DFT results

EAM (force field) run on Al4Cu2Co (R-3m) (remark: doubtful: it relaxed to a cell whose proportions differ from the given one's by over 8%) finished: bulk modulus B0 = 96 GPa
DFT (PBEsol) run on SnGeTe3 (Ima2) finished: bulk modulus B0 = 30 GPa